Simulation summary

At the PBE0-D3(BJ)/SMD//B3LYP-D4 with no outer waters level, the aqueous conversion of [In(C2H3N3)(OH)(H2O)4]²⁺ (octahedral, singlet, ligand bound by 1 ring N, protonated at ring N) to [In(C2H2N3)(H2O)6]²⁺ (pentagonal bipyramidal, singlet, ligand bound by 1 ring N) (balanced by liquid water; ligand, in any protonation state: 1,2,3-triazole) (remark: not checked against measurements) shows a Gibbs energy change under standard-state conditions at 25 °C of 29.0 kJ mol⁻¹. According to LC-ωPBE-D3(BJ)/SMD//B3LYP-D4 with no outer waters, the aqueous conversion of [Co(C4H3O6)(H2O)3]⁻ (octahedral, quartet, ligand bound by 1 alcohol O, 1 alcohol OH and 1 carboxyl O, protonated at coordinated alcohol O) to [Co(C4H3O6)(H2O)4]⁻ (octahedral, quartet, ligand bound by 1 alcohol O and 1 alcohol OH, protonated at coordinated alcohol O) (balanced by liquid water; ligand, in any protonation state: L-tartrate) (remark: not checked against measurements) has a Gibbs energy change under standard-state conditions at 25 °C of 18.8 kJ mol⁻¹. At the ωB97M-V/SMD//B3LYP-D4 with no outer waters level, the aqueous conversion of [Ge(HPO4)(OH)3]⁻ (tetrahedral, singlet, ligand bound by 1 phosphoryl O, protonated at phosphoryl O) to [Ge(H2PO4)(OH)4]⁻ (trigonal bipyramidal, singlet, ligand bound by 1 phosphoryl O, protonated at phosphoryl O ×2) (balanced by liquid water; ligand, in any protonation state: phosphate) (remark: not checked against measurements) shows a Gibbs energy change under standard-state conditions at 25 °C of 2.1 kJ mol⁻¹. At the ωB97M-V/SMD//B3LYP-D4 with no outer waters level, the aqueous conversion of [Hf(C2O4)(H2O)6]²⁺ (square antiprismatic, singlet, ligand bound by 2 carboxyl O) to [Hf(C2O4)(H2O)5]²⁺ (capped trigonal prismatic, singlet, ligand bound by 2 carboxyl O) (balanced by liquid water; ligand, in any protonation state: oxalate) (remark: not checked against measurements) shows a Gibbs energy change under standard-state conditions at 25 °C of 11.9 kJ mol⁻¹. At the r²SCAN-D4/SMD//B3LYP-D4 with no outer waters level, the aqueous conversion of [SbF(OH)4]²⁻ (distorted square pyramidal, singlet) to [SbOF(OH)2]²⁻ (seesaw, singlet) (balanced by liquid water) (remark: not checked against measurements) shows a Gibbs energy change under standard-state conditions at 25 °C of 3.6 kJ mol⁻¹. According to r²SCAN-D4/SMD//B3LYP-D4 with no outer waters, the aqueous conversion of [Mg(NH2OH)(H2O)5]²⁺ (octahedral, singlet, ligand bound by 1 O on N, protonated at amine N) to [Mg(NH2OH)(H2O)5]²⁺ (octahedral, singlet, ligand bound by 1 amine N, protonated at O on N) (ligand, in any protonation state: hydroxylamine) (remark: not checked against measurements) has a Gibbs energy change under standard-state conditions at 25 °C of -0.3 kJ mol⁻¹. At the ωB97M-V/SMD//B3LYP-D4 with no outer waters level, the aqueous conversion of [ZrF(H2O)7]³⁺ (dodecahedral, singlet) to [ZrF(H2O)8]³⁺ (tricapped trigonal prismatic, singlet) (H₂O(l) used to balance the equation) (remark: not checked against measurements) shows a Gibbs energy change under standard-state conditions at 25 °C of 18.5 kJ mol⁻¹. According to r²SCAN-D4/SMD//B3LYP-D4 with no outer waters, the aqueous conversion of [Zr(HPO4)(OH)2(H2O)3] (pentagonal bipyramidal, singlet, ligand bound by 2 phosphoryl O, protonated at phosphoryl O) to [Zr(H2PO4)(OH)3(H2O)2] (octahedral, singlet, ligand bound by 1 phosphoryl O, protonated at phosphoryl O ×2) (balanced by liquid water; ligand, in any protonation state: phosphate) (remark: not checked against measurements) has a Gibbs energy change under standard-state conditions at 25 °C of -2.3 kJ mol⁻¹. According to r²SCAN-D4/SMD//B3LYP-D4 with no outer waters, the aqueous conversion of [Zn(HPO4)(H2O)5] (octahedral, singlet, ligand bound by 1 phosphoryl O, protonated at phosphoryl O) to [Zn(HPO4)(H2O)3] (tetrahedral, singlet, ligand bound by 1 phosphoryl O, protonated at phosphoryl O) (balanced by liquid water; ligand, in any protonation state: phosphate) (remark: not checked against measurements) has a Gibbs energy change under standard-state conditions at 25 °C of 27.2 kJ mol⁻¹. At the ωB97M-V/SMD//B3LYP-D4 with 12 explicit outer waters and a learned potential's vibrations level, the aqueous conversion of [VO2(C2O4)(H2O)]⁻ (trigonal bipyramidal, singlet, ligand bound by 2 carboxyl O) to [VO(C2O4)(OH)2(H2O)]⁻ (octahedral, singlet, ligand bound by 2 carboxyl O) (balanced by liquid water; ligand, in any protonation state: oxalate) (remark: not checked against measurements; unsure by about 10 kJ/mol) shows a Gibbs energy change under standard-state conditions at 25 °C of 19.0 kJ mol⁻¹. According to r²SCAN-D4/SMD//B3LYP-D4 with no outer waters, the aqueous conversion of [CdCl3(H2O)3]⁻ (distorted octahedral, singlet) to [CdCl3(H2O)2]⁻ (trigonal bipyramidal, singlet) (H₂O(l) used to balance the equation) (remark: not checked against measurements) has a Gibbs energy change under standard-state conditions at 25 °C of -13.6 kJ mol⁻¹. According to r²SCAN-D4/SMD//B3LYP-D4 with no outer waters, the aqueous conversion of [FeF(OH)(H2O)4]⁺ (octahedral, sextet) to [FeF(OH)(H2O)3]⁺ (trigonal bipyramidal, sextet) (balanced by liquid water) (remark: not checked against measurements) has a Gibbs energy change under standard-state conditions at 25 °C of 20.4 kJ mol⁻¹. At the r²SCAN-D4/SMD//B3LYP-D4 with no outer waters level, the aqueous conversion of [MnF3(H2O)3]⁻ (distorted octahedral, sextet) to [MnF3(H2O)2]⁻ (trigonal bipyramidal, sextet) (balanced by liquid water) (remark: not checked against measurements) shows a Gibbs energy change under standard-state conditions at 25 °C of -9.0 kJ mol⁻¹. According to LC-ωPBE-D3(BJ)/SMD//B3LYP-D4 with no outer waters, the aqueous conversion of [NbOF(OH)2(H2O)2] (distorted octahedral, singlet) to [NbOF(OH)2(H2O)] (trigonal bipyramidal, singlet) (balanced by liquid water) (remark: not checked against measurements) has a Gibbs energy change under standard-state conditions at 25 °C of 11.8 kJ mol⁻¹. At the ωB97M-V/SMD//B3LYP-D4 with no outer waters level, the aqueous conversion of [Au(C2H4NO2)(H2O)] (linear, singlet, ligand bound by 1 amine N) to [Au(C2H5NO2)(OH)] (linear, singlet, ligand bound by 1 amine N, protonated at carboxyl O) (balanced by liquid water; ligand, in any protonation state: glycinate) (remark: not checked against measurements) shows a Gibbs energy change under standard-state conditions at 25 °C of 1.3 kJ mol⁻¹. At the r²SCAN-D4/SMD//B3LYP-D4 with no outer waters level, the aqueous conversion of [VCl2(OH)(H2O)3] (octahedral, triplet) to [VCl2(OH)(H2O)2] (trigonal bipyramidal, triplet) (balanced by liquid water) (remark: not checked against measurements) shows a Gibbs energy change under standard-state conditions at 25 °C of 11.0 kJ mol⁻¹. According to r²SCAN-D4/SMD//B3LYP-D4 with no outer waters, the aqueous conversion of [Zn(C6H6O7)(H2O)3] (octahedral, singlet, ligand bound by 1 alcohol OH and 2 carboxyl O, protonated at carboxyl O and coordinated alcohol O) to [Zn(C6H6O7)(H2O)5] (octahedral, singlet, ligand bound by 1 carboxyl O, protonated at alcohol O and carboxyl O) (balanced by liquid water; ligand, in any protonation state: citrate) (remark: not checked against measurements) has a Gibbs energy change under standard-state conditions at 25 °C of -0.9 kJ mol⁻¹. According to ωB97M-V/SMD//B3LYP-D4 with 12 explicit outer waters and a learned potential's vibrations, the aqueous conversion of [Co(C2H7O7P2)(H2O)4]⁺ (octahedral, quartet, ligand bound by 2 phosphoryl O, protonated at alcohol O and phosphoryl O ×3) to [Co(C2H7O7P2)(H2O)5]⁺ (octahedral, quartet, ligand bound by 1 phosphoryl O, protonated at alcohol O and phosphoryl O ×3) (balanced by liquid water; ligand, in any protonation state: 1-hydroxyethane-1,1-diphosphonate) (remark: not checked against measurements; unsure by about 10 kJ/mol) has a Gibbs energy change under standard-state conditions at 25 °C of 5.0 kJ mol⁻¹. According to r²SCAN-D4/SMD//B3LYP-D4 with no outer waters, the aqueous conversion of [Ni(C3H2O4)2(H2O)2]²⁻ (octahedral, triplet, ligand bound by 4 carboxyl O) to [Ni(C3H2O4)2(H2O)3]²⁻ (octahedral, triplet, ligand bound by 3 carboxyl O) (balanced by liquid water; ligand, in any protonation state: malonate) (remark: not checked against measurements) has a Gibbs energy change under standard-state conditions at 25 °C of 19.0 kJ mol⁻¹. At the ωB97M-V/SMD//B3LYP-D4 with no outer waters level, the aqueous conversion of [Ti(SO3)(OH)2(H2O)2] (distorted octahedral, singlet, ligand bound by 2 O) to [Ti(SO3)(OH)2(H2O)3] (octahedral, singlet, ligand bound by 1 O) (balanced by liquid water; ligand, in any protonation state: sulfite) (remark: not checked against measurements) shows a Gibbs energy change under standard-state conditions at 25 °C of 27.3 kJ mol⁻¹. According to r²SCAN-D4/SMD//B3LYP-D4 with no outer waters, the aqueous conversion of [Cu(C2H4NO2)(H2O)4]⁺ (octahedral, doublet, ligand bound by 1 amine N and 1 carboxyl O) to [Cu(C2H4NO2)(H2O)3]⁺ (square pyramidal, doublet, ligand bound by 1 amine N and 1 carboxyl O) (balanced by liquid water; ligand, in any protonation state: glycinate) (remark: not checked against measurements) has a Gibbs energy change under standard-state conditions at 25 °C of -2.5 kJ mol⁻¹. At the LC-ωPBE-D3(BJ)/SMD//B3LYP-D4 with no outer waters level, the aqueous conversion of [RuF(OH)3(H2O)2] (octahedral, triplet) to [RuF(OH)3(H2O)2] (octahedral, singlet) (remark: not checked against measurements) shows a Gibbs energy change under standard-state conditions at 25 °C of 47.2 kJ mol⁻¹. At the r²SCAN-D4/SMD//B3LYP-D4 with no outer waters level, the aqueous conversion of [In(C7H5O3)(OH)(H2O)4]⁺ (octahedral, singlet, ligand bound by 1 carboxyl O, protonated at phenolic O) to [In(C7H5O3)(OH)(H2O)3]⁺ (octahedral, singlet, ligand bound by 2 carboxyl O, protonated at phenolic O) (balanced by liquid water; ligand, in any protonation state: salicylate) (remark: not checked against measurements) shows a Gibbs energy change under standard-state conditions at 25 °C of 3.4 kJ mol⁻¹. At the r²SCAN-D4/SMD//B3LYP-D4 with no outer waters level, the aqueous conversion of [Cu(C2O4)(H2O)4] (octahedral, doublet, ligand bound by 2 carboxyl O) to [Cu(C2O4)(H2O)3] (square pyramidal, doublet, ligand bound by 2 carboxyl O) (balanced by liquid water; ligand, in any protonation state: oxalate) (remark: not checked against measurements) shows a Gibbs energy change under standard-state conditions at 25 °C of -4.5 kJ mol⁻¹. At the LC-ωPBE-D3(BJ)/SMD//B3LYP-D4 with no outer waters level, the aqueous conversion of [WO2(C2H5O2)(OH)(H2O)] (distorted octahedral, singlet, ligand bound by 1 alcohol O and 1 alcohol OH, protonated at coordinated alcohol O) to [WO2(C2H5O2)(OH)] (trigonal bipyramidal, singlet, ligand bound by 1 alcohol O and 1 alcohol OH, protonated at coordinated alcohol O) (balanced by liquid water; ligand, in any protonation state: ethylene glycol) (remark: not checked against measurements) shows a Gibbs energy change under standard-state conditions at 25 °C of 7.1 kJ mol⁻¹. At the LC-ωPBE-D3(BJ)/SMD//B3LYP-D4 with no outer waters level, the aqueous conversion of [MnF4(H2O)2]⁻ (octahedral, quintet) to [MnF4(H2O)]⁻ (square pyramidal, quintet) (H₂O(l) used to balance the equation) (remark: not checked against measurements) shows a Gibbs energy change under standard-state conditions at 25 °C of -1.5 kJ mol⁻¹. At the LC-ωPBE-D3(BJ)/SMD//B3LYP-D4 with no outer waters level, the aqueous conversion of [InF(H2O)5]²⁺ (octahedral, singlet) to [InF(H2O)7]²⁺ (dodecahedral, singlet) (balanced by liquid water) (remark: not checked against measurements) shows a Gibbs energy change under standard-state conditions at 25 °C of 49.9 kJ mol⁻¹. At the LC-ωPBE-D3(BJ)/SMD//B3LYP-D4 with no outer waters level, the aqueous conversion of [SbCl3(H2O)] (seesaw, singlet) to [SbCl3] (trigonal pyramidal, singlet) (H₂O(l) used to balance the equation) (remark: not checked against measurements) shows a Gibbs energy change under standard-state conditions at 25 °C of -4.3 kJ mol⁻¹. According to ωB97M-V/SMD//B3LYP-D4 with no outer waters, the aqueous conversion of [AsO2(HO2)2]⁻ (distorted tetrahedral, singlet, ligand bound by 2 O, protonated at O ×2) to [AsO(HO2)2(OH)2]⁻ (trigonal bipyramidal, singlet, ligand bound by 2 O, protonated at O ×2) (balanced by liquid water; ligand, in any protonation state: peroxide) (remark: not checked against measurements) has a Gibbs energy change under standard-state conditions at 25 °C of 9.0 kJ mol⁻¹. At the ωB97M-V/SMD//B3LYP-D4 with no outer waters level, the aqueous conversion of [MoO3(H3SiO4)]⁻ (tetrahedral, singlet, ligand bound by 1 O, protonated at O ×3) to [MoO3(H3SiO4)(H2O)]⁻ (trigonal bipyramidal, singlet, ligand bound by 1 O, protonated at O ×3) (balanced by liquid water; ligand, in any protonation state: silicate) (remark: not checked against measurements) shows a Gibbs energy change under standard-state conditions at 25 °C of 20.4 kJ mol⁻¹. At the ωB97M-V/SMD//B3LYP-D4 with no outer waters level, the aqueous conversion of [B(OH)4]⁻ (tetrahedral, singlet) to [BO(OH)2]⁻ (trigonal planar, singlet) (H₂O(l) used to balance the equation) (remark: not checked against measurements) shows a Gibbs energy change under standard-state conditions at 25 °C of 9.2 kJ mol⁻¹. At the LC-ωPBE-D3(BJ)/SMD//B3LYP-D4 with no outer waters level, the aqueous conversion of [Fe(C3H2O4)2(H2O)2]⁻ (octahedral, sextet, ligand bound by 4 carboxyl O) to [Fe(C3H2O4)2(H2O)]⁻ (trigonal bipyramidal, sextet, ligand bound by 4 carboxyl O) (balanced by liquid water; ligand, in any protonation state: malonate) (remark: not checked against measurements) shows a Gibbs energy change under standard-state conditions at 25 °C of 11.9 kJ mol⁻¹.